Calculated properties

With a fit to the RPA's screening (on r2SCAN's bands), we obtain for orthorhombic Sr₂CaAsN [Imma] an inverse range of the screening of 1.21 Å⁻¹.
With GGA-PBEsol, we obtain for tetragonal BaMnFeAs₂ [I4̄m2] a density of 6.67 g/cm³ and a states at Fermi level of 0.49 per eV per atom.
Calculations on rhombohedral Mg₂ZnWO₆ [R3] with r²SCAN yield a formation energy of -2.47 eV per atom.
Calculations on 2H-YCuO2 [P63/mmc] with r²SCAN yield a density of 5.00 g/cm³, an energy above competing phases of 18 meV/atom and a cohesive energy of 6.02 eV/atom.
Calculations on Cd13Sb10 [P1] with HSE yield a calculated least direct gap of 0.55 eV.
With GGA-PBE, we obtain for Sm2ReOs3 [P63/mmc] a volume of 18.8 Å³ per atom.
With r²SCAN, we obtain for rhombohedral Li₂VO₃ [R3̄c] a net magnetic moment of 0.17 μB per atom.
Calculations on rhombohedral Li₂Ca₂MgO₄ [R3̄m] with r²SCAN yield a density of 3.10 g/cm³, an energy above competing phases of 63 meV/atom and a cohesive energy of 4.95 eV/atom.